Simulation summary

| Compound | Symmetry | Functional | Mean atomic volume [Å^3/atom] |
|---|---|---|---|
| monoclinic Sr₃Ca₂Ir | #15 | r²SCAN+rVV10 | 42.1 |